Formula; Space group; Method; Remark; Enthalpy of mixing ΔH_mix from the P4/mmm end members Ti2NbMn3 and Hf2NbMn3 [meV atom⁻¹]
HfTiNbMn3; I4/mmm, #139; LDA; doubtful: it includes the strain energy of another functional's geometry; 48.87